PBEsol gives Y₂ScInN₄ in Cmmm a hole effective mass (harmonic mean over directions) of 0.365 m_e, a G_H of 116.5 GPa, an isotropic Young's modulus in the Voigt–Reuss–Hill (VRH) scheme of 286.7 GPa, a Voigt-Reuss-Hill Poisson ratio ν_VRH of 0.230 and a longitudinal wave velocity of the polycrystalline aggregate of 7.322 km/s. WC gives Pt₂RhZn in Pmm2 (remark: doubtful: it includes the strain energy of another functional's geometry) a ΔE_f of -0.20 eV per atom. LDA gives RbO₂Cl in Cmcm (-1% biaxial strain parallel to (001)) a calculated band gap E_g of 1.87 eV. r2SCAN gives K3Hf2ZrTe6 in Cm an average distance from Zr to its 6 nearest neighbors of 2.960 angstrom and an average distance from Hf to its 6 nearest neighbors of 2.926 angstrom. LDA gives B3 ZnO (remark: doubtful) a mean electronic dielectric constant ε_∞ of 5.348 and a n_∞ (orientational average) of 2.312. Experiment gives ZnO (P63mc) an electronic permittivity of 3.7 (optical frequencies) and a refractive index of 2.01 (at 633 nm). r2SCAN gives ZrWVN₂ in Cc a V/N of 11.7 Å³ per atom. PET-MAD-S 1.6 (machine-learned potential) predicts that Al₄GaPAs₄ in R3m has an elastic stiffness c44 of 36.18 GPa, a Voigt-Reuss-Hill Poisson ratio ν_VRH of 0.253, a Vickers hardness (empirical model) of 6.238 GPa, a longitudinal wave velocity of the polycrystalline aggregate of 5.757 km/s, a polycrystalline shear wave velocity of 3.311 km/s and a θ_D from the mean sound velocity of 388.4 K. PBEsol predicts that NiSi2 in Fm-3m (+2.25% biaxial strain in the (110) plane) has a calculated band gap E_g of 0.00 eV.